DFT results

Task: estimate the PBEsol result for hexagonal In3 Pd2 Pt1 Ti3 (P-62m) ([0001] axis strained uniaxially by +3.6%).
Answer: density of electronic states g(E) within roughly 0.2 eV on either side of the Fermi level 0.648 states/eV per atom, degree of spin polarisation around EF 11.32 %, maximum local spin moment 0.302 μB and stress along the uniaxial loading direction (positive for tension) 2.154 GPa